Simulation summary

Formula	Symmetry	Functional	Result
Pt2CuAg	R3m	DFT (r2SCAN)	optical dielectric constant (real part, 633 nm) -9.7; imaginary permittivity ε″ at 633 nm 17
Ba12SrCa3Ru8O36	P-3m1	DFT (r2SCAN)	conduction-band effective mass 3.60 m₀
triclinic Pb₂HgCrO₆	P1̄, No. 2	r2SCAN+rVV10	rigidity modulus 12.8 GPa; E 34.0 GPa; Poisson ratio (ν) 0.33; density ρ 7.75 g/cm3; modulus of hydrostatic compression 24.5 GPa; universal anisotropy index A^U 14
rhombohedral Sc₂MgPt₄Ga	R3̄m, No. 166	DFT (r2SCAN)	theoretical band gap including spin-orbit coupling 0.00 eV
tetragonal ScHfIn₆	P4/mmm, No. 123	DFT (r2SCAN)	ΔHf -0.3 eV atom⁻¹
monoclinic ordered RuSe₀.₅S₁.₅	P2₁, No. 4	r2SCAN shifted to the HSE06 gap	RI at 589 nm (vibration direction 43° from a) 4.06; refractive index at 589 nm for light polarized along b 4.08; principal refractive index at 589 nm (axis inclined 42° to c) 4.12
Fe2Zn5	P4/mbm	DFT (r2SCAN)	volume 14 Å3/atom
HfCoRuGa	F-43m	DFT (r2SCAN)	Bader partial charge averaged over Hf sites 1.56 e; Bader partial charge averaged over Co sites -0.58 e; Bader partial charge averaged over Ru sites -1.15 e; Bader partial charge averaged over Ga sites 0.17 e